Calculated properties

Task: estimate the G0W0@ωB97X-D3(BJ)//ωB97X-D3(BJ) result for gaseous Mo(NtBu)2Me2 (name: bis(tert-butylimido)dimethylmolybdenum) (remark: not checked against measurements).
Answer: EB of occupied level 1 (numbered from the HOMO, degenerate levels grouped) 8.5 eV, EB of occupied level 2 (numbered from the HOMO, degenerate levels grouped) 8.7 eV, EB of occupied level 3 (numbered from the HOMO, degenerate levels grouped) 9.9 eV, EB of occupied level 4 (numbered from the HOMO, degenerate levels grouped) 10.3 eV, EB of occupied level 5 (numbered from the HOMO, degenerate levels grouped) 10.3 eV and EB of occupied level 6 (numbered from the HOMO, degenerate levels grouped) 11.8 eV

Task: estimate the RPBE result for a 6-atom Bi cluster on bare β-Mo2N(001) (unreacted adsorbed state) (remark: the same calculation in r2SCAN+rVV10 missed its lab check; a larger cell may hold a lower, longer shape).
Answer: heaped or upright minus flat-lying energy difference 1.54 eV

Q: What does r2SCAN+rVV10 give for the band of the antisymmetric Mo-F stretch of F bonded to Mo and Rh (the lower in wavenumber of 2 such; one mode per cell) at the reacting site after the step MoF6 → MoF5* + F* on clean (111) surface of rhodium (1.0 nm² supercell) (remark: such values missed their lab check in r2SCAN+rVV10; the product may have lower forms)?
A: The vibrational frequency in the harmonic approximation is 394 cm-1.

Q: What does PBE0-D3(BJ)//ωB97X-D3(BJ) give for the gas-phase formation of WH3Br2 and AlH2Br from WH2Br3 and AlH3 via ligand exchange (remark: not checked against measurements; the saddle lies below the separated products; strong spin-orbit coupling is left out)?
A: The Δ‡H at 298 K (doublet PES, referenced to separated reactants) is -113.3 kJ/mol.

Q: What does GGA-PBEsol give for diffusion of the pair of substitutional Si and a vacancy on Al sites along the Σ11 (113)[1-10] symmetric tilt grain boundary in L12 Al3Sc (remark: not checked against measurements)?
A: The segregation energy of the defect from the Al3Sc lattice interior (negative = trapped at the boundary) is -0.13 eV.

Q: What does HSE06-D3(BJ) on r2SCAN+rVV10 geometries give for a parallel bilayer of CdI2-type ZnBr2 on ZrS2 midway between AbC AbC and AbC BcA stacking (stacking notation starts at the bottom, capitals mark anions, common in-plane lattice imposed on the layers) (remark: not checked against measurements)?
A: The electrostatic potential jump from the vacuum below to the vacuum above is 55.7 mV.

Task: estimate the GGA-PBEsol result for Mg on the Ni site at the (011) twin boundary in MnP-type NiSi (1 solute atom per 0.66 nm²) (remark: not checked against measurements).
Answer: energy change on moving the solute from a substitutional site in bulk NiSi to the most stable segregation site -0.79 eV

Q: What does DD-r2SCAN give for a vacancy–lithium defect pair (V_O–Li_Ga) in beta-gallium sesquioxide (space group C2/m, No. 12) (O site with 3 Ga neighbours at a mean 1.91 Å and Ga site with 6 O neighbours at a mean 2.00 Å, magnetic moment 1 μ_B at q = -1 and 0 μ_B at q = -2, metastable configuration at q = -2) (remark: one charge is never the lowest (negative U); such values missed their lab check)?
A: The vertical defect-to-conduction-band transition energy, initial charge -2 is 3.22 eV.